DFT results

clean (2 × 1) Si(001) surface, band of the Ge-Si stretch of SiH2 bonded to C and Ge (one mode per cell) at the reacting site after the step SiH3CH3(g) → SiH2CH3* + H* (at neighbouring atoms of two dimers in one row (bare Ge and bare Ge)), 2.4 nm² supercell
functional: r2SCAN+rVV10
remark: the product may have lower forms
harmonic vibrational frequency: 350 1/cm
harmonic frequency with H replaced by D: 337 1/cm